Calculated properties

1. polar-face SiO2/4H-SiC structure with one Si atom near the interface replaced by Sn, 1.2 Å into the amorphous SiO2 from interface 2, the C face, (000-1), of 4H-SiC against SiO2, at a site bonded to 1 C + 3 O: TASK (remark: one site in one model; shallow levels aren't counted; includes a wider rearrangement of the stack; its depth differs with its charge) lowest-formation-energy charge state with the Fermi level at the valence band edge of 4H-SiC 0.00 e, stable charge q for a Fermi energy at the 4H-SiC conduction-band edge -2 e
2. a Ga vacancy near the interface of pseudomorphic Al0.5Ga0.5N on GaN(0001), 3.6 Å into the GaN from interface 1, the Ga face, (0001), of GaN against Al0.5Ga0.5N, at a site bonded to 4 N: HSE06 (remark: one site in one model; this method missed its lab check) vertical trap level above EV of GaN, charge state -1 → -2 2.42 eV, Franck-Condon relaxation energy in charge state -2 after the vertical transition from -1 0.61 eV, vertical trap level above EV of GaN, charge state -2 → -1 1.28 eV, Franck-Condon relaxation energy in charge state -1 after the vertical transition from -2 0.53 eV, configuration-coordinate difference ΔQ between the -1 and -2 charge states 1.8 amu^½ Å
3. 4-atom antimony cluster supported on β-Si3N4(10-10) bearing 4.5 NH2 and 4.5 NH per square nanometre, unreacted with the surface: HSE06+D3(BJ)//r2SCAN+rVV10 (remark: the same calculation in r2SCAN+rVV10 missed its lab check) total energy difference, heaped or upright configuration minus flat-lying configuration -1.05 eV
4. GaN(0001) with an Cl to top-Ga ratio of 3:4, recoil ejection of N from the surface, kick along the outward normal to the N atom, which has 4 N-Ga bonds to the surface and lies 2.76 Å below the highest atom, 1.05 nm² cell at 0 K: HSE06 on r2SCAN geometries (remark: not checked against measurements) energy required to fully detach neutral N without re-optimisation of any atomic positions 8.71 eV
5. interstitial O in amorphous In-Ga-Zn oxide (In:Ga:Zn = 2:1:1), at a site where it rests at charge 0 as a peroxide ion, with O bonded to Ga at 2.01 Å, In at 2.18 Å, and O bonded to In at 2.20 Å, In at 2.21 Å, In at 2.60 Å: HSE06 (remark: a learned potential made the glass; not checked against measurements, and a related check on crystals missed; a single hole may be bound too weakly; one site in one model; includes a lasting rearrangement of the glass) U_eff -0.94 eV
6. H-terminated diamond(110), neutral P atom on C's site, 1.07 nm² cell: r2SCAN+rVV10 (remark: a carrier lies partly on the slab's underside) average bond length between P in the outermost atomic layer and its host neighbors 1.82 Å, mean P–host bond length in the top atomic layer, without that site's H 1.80 Å
7. Si(001)/SiO2/ZrO2 stack, O atom (bonded to 2 Si at 1.61 to 1.70 Å with an angle of 160°; 1.7 Å from the defect's centre; at the Si/SiO2 interface at the channel's lower face) at a Si dangling bond (backed by two Si and one O) (charge -1; 0.1 Å into the Si from the Si/SiO2 interface at the channel's lower face) in a stack: r2SCAN ΔSCF on HSE06 geometries (remark: atoms' shifts narrowly missed their lab check; one small model of the interface) shift in the oxygen 1s binding energy from its average in the interior of the amorphous SiO2 on the channel's upper face in the structure without the defect -2.18 eV
8. RuCp2 adsorbed on 4H-SiC(000-1), with one H on each top C atom, coverage 1.02 per nm², intact: r2SCAN+rVV10 min. nonbonded d(H···H), adsorbate-surface 2.27 Å
9. gallium substituting for silicon near the interface of amorphous SiO2 on amorphous InGaZnO4, model 2, 2.8 Å into the amorphous SiO2 from interface 1, at a site bonded to 4 O: TASK (remark: one site in one model; shallow levels aren't counted; a charge that is stable in HSE06 wasn't tried in r2SCAN) stable charge state q for any EF in the a-InGaZnO4 gap -1 e
10. the aqueous oxidation of the Si-Ge bond of Si(OH)3-GeH3 (a cluster model of SiGe) by ClO⁻, 3 further explicit waters, etchant at 1 mol/L, one-step oxidation: r2SCAN-D4/SMD//B3LYP-D4 (remark: this method missed its lab check; the change with temperature is unreliable; only the oxidant's O transfer was searched, and its Cl transfer may be much faster; ωB97M-V's barriers for Ge and SiGe are far above those from measured etch rates) per-bond log10 TST rate (rate in s⁻¹) for 1 M etchant at T = 80 °C 6.2
11. WC in P-6m2, dissolved Ti, rich limits set by the pure elements or spontaneous vacancies, ignoring other compounds: optB86b-vdW on r2SCAN geometries (remark: not checked against measurements) activation energy for interstitial diffusion at equilibrium under W-rich conditions, referenced to the most stable site 10.86 eV, activation energy for interstitial diffusion at equilibrium under C-rich conditions, referenced to the most stable site 11.35 eV
12. α-cristobalite SiO2(101) with a single-silanol density of 4.9 nm⁻², band of the rock of CH3 bonded to O (4 modes per cell) at the reacting site after the step O-Hf(OMe)3* + H2O → O-Hf(OH)(OMe)2* + MeOH (earlier: Hf(OMe)4 monomer binds at O-H and loses OMe as MeOH), 1.6 nm² cell: rev-vdW-DF2 (remark: not checked against measurements; the product may have lower forms) surface-normal component of the infrared intensity per cell 3.8 km/mol
13. freestanding (100)-oriented HfO2 thin film 6 cation layers thick, cut from the ferroelectric orthorhombic Pca2_1 phase, polar axis c, with 3 H2O taken up on each face per 25 Å² cell: PBEsol on r2SCAN+rVV10 geometries (remark: the same calculation in r2SCAN+rVV10 missed its lab check; the bare film is only metastable) adsorption energy per H2O relative to the bare film (negative if favorable) -1.168 eV
14. gaseous SbH2(NCO), name: dihydrido(isocyanato)antimony: binary-encounter-Bethe (BEB) theory on G0W0 levels//ωB97X-D3(BJ) (remark: not checked against measurements) rate coefficient for ionization by electron impact (Maxwell–Boltzmann distribution, k_BT_e = 2 eV) 2.4e-16 m³/s, rate coefficient for ionization by electron impact (Maxwell–Boltzmann distribution, k_BT_e = 3 eV) 2e-15 m³/s, rate coefficient for ionization by electron impact (Maxwell–Boltzmann distribution, k_BT_e = 5 eV) 1.3e-14 m³/s, rate coefficient for ionization by electron impact (Maxwell–Boltzmann distribution, k_BT_e = 10 eV) 6.8e-14 m³/s
15. In-Ga-Zn oxide (amorphous, 3:2:1 metal atomic ratio), O atom (neighbours Ga at 1.85 Å (which has 5 O), In at 2.16 Å (6 O), In at 2.23 Å (6 O)), defect-free, quenched sample 3, 1 eV broadening, energy scale calibrated to ZnO's measured peak: r2SCAN with a full core hole (remark: not checked against measurements; a learned potential made the glass) O K-edge XAS peak cross-section (1st of 5 peaks) 0.75 Mb, absolute height of the 2nd of 5 peaks in the oxygen K-edge absorption spectrum 0.88 Mb, absolute height of the 3rd of 5 oxygen K-edge absorption peaks 0.83 Mb, O K-edge XAS peak cross-section (peak 4 of 5) 0.61 Mb, O K-edge XAS peak cross-section (peak 5 of 5) 0.39 Mb
16. gas-phase reaction Ru(dmbd)(CO)2 + Si(OH)(NH2)3 → RuH(OSi(NH2)3)(dmbd)(CO)2, second reactant: a molecular model of a silanol on nitride; surface modeled: silicon nitride; dmbd: 2,3-dimethylbutadiene: ωB97X-D3(BJ) (remark: the new group bends back onto the metal, which a surface may not allow) ΣZPE(products) − ΣZPE(reactants) 5.4 kJ mol⁻¹
17. ZrO2(-111) (monoclinic, clean surface), ordered monolayer of C6H6O (R-OH → RO* + H*, R = phenyl, H* on a surface anion): r2SCAN+rVV10 on rev-vdW-DF2 geometries (remark: this kind of calculation missed its lab check) optimal packing density in terms of energy per molecule, comparing 2.25 and 4.51 2.25 molecules/nm²
18. Ga2O3 in the amorphous phase, O atom (neighbours Ga at 1.85 Å (which has 4 O), Ga at 1.91 Å (3 O), Ga at 1.92 Å (4 O); 2.61 Å from the defect) at interstitial H (charge -1; as H on metal; nearest metals Ga at 1.5 Å, Ga at 2.2 Å, Ga at 2.7 Å, Ga at 2.8 Å and Ga at 2.9 Å): LAK ΔSCF on r2SCAN geometries (remark: not checked against measurements; a learned potential made the glass; usually not the lowest form at this charge; without the cell's charged background, about 0.2 eV higher per unit of positive charge) O 1s XPS binding energy shift vs. the mean over O atoms in the defect-free film 0.02 eV
19. clean NiAl(110), C atom (bonded to H and 2 C; one of 4 alike) of intact adsorbed benzotriazole, coverage 1.08 per nm²: RPBE ΔSCF on r2SCAN+rVV10 geometries (remark: not checked against measurements) core-level C 1s binding-energy shift (relative to C bonded to H and 2 C in gaseous benzotriazole, a mean over 4 such atoms, after adding the adsorbate-free surface's work function) -1.42 eV
20. an extra Ge atom in phosphosilicate glass with one P to eight Si, charge 0, mean over cells: DD-PBE0 on r2SCAN geometries (remark: not checked against measurements; the glass is a bond-switching model; a lower path may be missing) migration energy barrier to a distance of 10 Å, referenced to the lowest site 2.67 eV
21. gaseous Sc(CH3NCH2)(N(CH3)2)2: ωB97M-V//ωB97X-D3(BJ) ground-state spin multiplicity (2S+1) 2
22. bare Si0.5Ge0.5(100) in the p(2×2) buckled-dimer reconstruction, surface Ge atom (bonded to 2 Si and Ge, and to Si of the adsorbate; 0.5 Å below the adsorbate-free surface's top heavy atom) beside reacted Si2Cl6 (split into Cl5Si2 (on Ge) and Cl (on Si)), coverage 0.82 per nm²: r2SCAN on r2SCAN+rVV10 geometries (remark: one random arrangement of the alloy; other products may be lower) net Bader charge of the germanium atom in the ground state -0.25 e, final-state Bader charge of Ge, including the core-hole charge -0.90 e
23. (111) face of bare rhodium, ordered monolayer of the alkyne C10H18 (R-C≡CH → RCC* + ½ H2, R = octyl), 4.02 molecules per nm², 1 per cell: rev-vdW-DF2 (remark: this kind of calculation missed its lab check; such changes were mostly too negative) work function shift relative to the uncoated surface -1.49 eV
24. isolated Sb adatom at a close-packed step edge of Au(100): transition-state theory on RPBE with r2SCAN+rVV10's prefactor (remark: the same calculation in r2SCAN+rVV10 missed its lab check on barriers; the prefactor is assumed, and may be tenfold off) push-out rate per path for descending the step at 25 °C 0.034 s⁻¹, push-out rate per path for descending the step at 100 °C 20 s⁻¹, push-out rate per path for descending the step at 250 °C 29000 s⁻¹, push-out rate per path for descending the step at 400 °C 1.7e+06 s⁻¹
25. clean InAs(110), surface In atom (bonded to 3 As, and to Cl of the adsorbate; 0.3 Å below the adsorbate-free surface's top heavy atom) beside the adsorbed product of the step MoO2Cl2 → MoO2Cl* + Cl*, coverage 0.64 per nm²: r2SCAN ΔSCF on r2SCAN+rVV10 geometries (remark: its lab check passed, but had no case like this; the product may have lower forms) In 3d5/2 BE shift from the substrate signal 0.19 eV, In 3d5/2 initial-state shift vs. the substrate line -0.08 eV, final-state (screening) contribution to the In 3d5/2 binding energy shift from the substrate line 0.27 eV
26. Nb in Im-3m, Sn migration by the vacancy mechanism, path: the lowest for long-range travel, on Nb's site, paired with a vacancy of Nb: PBEsol (remark: this method makes the host too soft in shear; a rival form or path lies close; an unconfirmed saddle; this method missed its lab check) lowest slope of migration energy vs. tensile biaxial strain in the (110) plane among hop orientations -78 meV/%, dE_m/dε for in-plane biaxial strain, (110) plane (ε > 0 in tension, max. over orientations) 51 meV/%, smallest signed change in migration barrier per unit tensile strain over all orientations, uniaxial stress along [100] -29 meV/%, upper limit over orientations of the slope of hopping barrier versus tensile strain, uniaxial loading along [100] 12 meV/%
27. C occupying Si sites at the coincidence-lattice interface of tetragonal MoSi2(110) against N-terminated TaN(0001) (WC structure), one solute atom per 0.71 nm², matched at 4:9 surface cells, rotated by 0.1°, TaN strained by 2.8% and 2.5%: PBEsol (remark: not checked against measurements; an idealized interface, with no sites tried inside the TaN) solute binding energy at the most stable site relative to a substitutional site in bulk MoSi2, negative if bound -1.74 eV
28. single Ga adatom on the Cu(100) surface: RPBE (remark: the same calculation in r2SCAN+rVV10 missed its lab check on metal adatoms) ΔE_ads from the free atom (negative = exothermic) -2.573 eV
29. Ti3SiC2 in P63/mmc, vacancy-assisted Pt migration, on Si's site, paired with a vacancy of Si: optB86b-vdW on r2SCAN geometries (remark: not checked against measurements; activation energies built on it missed their lab check) barrier to migration parallel to the (001) plane 0.67 eV, energy of the highest solute–vacancy exchange transition state above the lowest-energy solute–vacancy pair 0.06 eV
30. anatase (TiO2), N–Y defect pair (N_O–Y_Ti), in its lowest form at each charge: r2SCAN (remark: the supercell may bias an open shell's anisotropy; not checked against measurements) change in formation energy per unit tensile biaxial strain in the (001) plane for charge state +1 with the Fermi level at the valence band maximum -122 meV/%, strain sensitivity of the defect formation energy under [100] uniaxial tensile stress, signed minimum over orientations (q = +1, Fermi level at VBM) -63 meV/%, max. dE_f/dε over orientations (uniaxial stress ∥ [100], tensile ε > 0, q = +1, EF = E_VBM) -36 meV/%
31. amorphous gallium-zinc oxide (5:1 Ga:Zn), O atom (bonded to 2 Ga; to 2 Ga and 1 Zn without the defect; 1.47 Å from the defect) at interstitial H (charge +1; as a hydroxyl; nearest metals Ga at 2.3 Å, Zn at 2.3 Å, Ga at 2.7 Å, Ga at 3.0 Å and Ga at 3.6 Å): r2SCAN (remark: such values missed their lab check; a learned potential made the glass; the sign means little, as η is near 1) ¹⁷O NMR quadrupolar coupling parameter C_Q -5.45 MHz, quadrupole asymmetry parameter η 0.96
32. GaN:Zr (P63mc, [Zr] = 1.2×10²¹ cm⁻³, 2.78% of Ga sites), periodic array of neutral dopants, at the undoped r2SCAN lattice, no spin-orbit coupling: LAK on r2SCAN geometries (remark: not checked against measurements) impurity scattering potential for electrons (rms matrix element times cell volume) at q = 0.61 Å⁻¹ and 1.21 eV from the conduction band edge 18 eV Å³